Calculated properties

compound	symmetry	method	computed bandgap energy [eV]
lanthanum bismuth oxide La3BiO6	Cmcm, no. 63	G0W0 with spin-orbit coupling	4.7
Lu5Pd2Bi	I4/mcm	r2SCAN+rVV10	0.0